DFT results

When Sb (elemental antimony) (Imma) is calculated with mTASK, the calculated band-gap energy is 0.0 eV. Experimentally, Sb (amorphous) has a band gap of 0.1 eV.
When CoPd3Ge2 (P3m1) is calculated with OFR2 (remark: doubtful: it includes the strain energy of another functional's geometry), the formation energy per atom is -0.3 eV per atom.
We ran HSE06+D3(BJ) on ZrI2 (P-3m1) (remark: doubtful: it includes the strain energy of another functional's geometry) and found that its energy difference ΔE with respect to the R3m phase is 156.7 meV per atom.
When Ir7Cd (Fm-3m) is calculated with GFN1-xTB (tight binding), the longitudinal wave velocity of the polycrystalline aggregate is 4.046 km s⁻¹, the transverse acoustic velocity vT in polycrystalline form is 2.211 km s⁻¹ and the Debye temperature from elastic wave velocities is 294.2 K.